Crystal, Space group, Theory, Result
Hf3ZrSn2C2, P3m1, DFT-r2SCAN, mean atoms-in-molecules (AIM) charge on Hf 1.65 e; mean atoms-in-molecules (AIM) charge on Zr 1.57 e; mean atoms-in-molecules (AIM) charge on Sn -0.99 e; mean atoms-in-molecules (AIM) charge on C -2.26 e
KPaSe2S, "P4/mmm, #123", r²SCAN+rVV10, mean atoms-in-molecules (AIM) charge on K 0.87 e; mean atoms-in-molecules (AIM) charge on Pa 2.23 e; mean atoms-in-molecules (AIM) charge on Se -1.02 e; mean atoms-in-molecules (AIM) charge on S -1.06 e
Pd5Pt6Ag, "Immm, #71", DFT-r2SCAN, mean atoms-in-molecules (AIM) charge on Pd 0.13 e; mean atoms-in-molecules (AIM) charge on Pt -0.15 e; mean atoms-in-molecules (AIM) charge on Ag 0.27 e
Zr6IrN4, "Cmcm, #63", DFT-r2SCAN, mean atoms-in-molecules (AIM) charge on Zr 1.74 e; mean atoms-in-molecules (AIM) charge on Ir -2.60 e; mean atoms-in-molecules (AIM) charge on N -1.96 e
Ti3Sn2O10, "Cmm2, #35", DFT-r2SCAN, mean atoms-in-molecules (AIM) charge on Ti 2.39 e; mean atoms-in-molecules (AIM) charge on Sn 2.62 e; mean atoms-in-molecules (AIM) charge on O -1.24 e
Cu2NiPS4, "I-4, #82", DFT-r2SCAN, mean atoms-in-molecules (AIM) charge on Cu 0.56 e; mean atoms-in-molecules (AIM) charge on Ni 0.57 e; mean atoms-in-molecules (AIM) charge on P 1.11 e; mean atoms-in-molecules (AIM) charge on S -0.70 e
ThCu6, Pnma, DFT-r2SCAN, mean atoms-in-molecules (AIM) charge on Th 1.73 e; mean atoms-in-molecules (AIM) charge on Cu -0.29 e
Ba(NO2)2·H2O, P65, DFT-r2SCAN, mean atoms-in-molecules (AIM) charge on Ba 1.71 e; mean atoms-in-molecules (AIM) charge on N 0.48 e; mean atoms-in-molecules (AIM) charge on H 0.62 e; mean atoms-in-molecules (AIM) charge on O -0.78 e
C3H7KN8O4, "P-1, #2", r²SCAN+rVV10, mean atoms-in-molecules (AIM) charge on K 0.88 e; mean atoms-in-molecules (AIM) charge on C 1.38 e; mean atoms-in-molecules (AIM) charge on O -1.11 e; mean atoms-in-molecules (AIM) charge on N -0.56 e; mean atoms-in-molecules (AIM) charge on H 0.56 e
LaAu3Al7, "R-3c, #167", DFT-r2SCAN, mean atoms-in-molecules (AIM) charge on La 1.48 e; mean atoms-in-molecules (AIM) charge on Au -3.41 e; mean atoms-in-molecules (AIM) charge on Al 1.25 e
HfCo2Si2, "I4/mmm, #139", DFT-r2SCAN, mean atoms-in-molecules (AIM) charge on Hf 1.77 e; mean atoms-in-molecules (AIM) charge on Co -0.73 e; mean atoms-in-molecules (AIM) charge on Si -0.15 e
BaLaSn2, "Cmcm, #63", DFT-r2SCAN, mean atoms-in-molecules (AIM) charge on Ba 1.11 e; mean atoms-in-molecules (AIM) charge on La 1.25 e; mean atoms-in-molecules (AIM) charge on Sn -1.18 e